DFT results

Hf1 Nb4 Ta3 (space group I41/amd, #141) by DFT-r2SCAN -> average volume per atom 18 Å^3/atom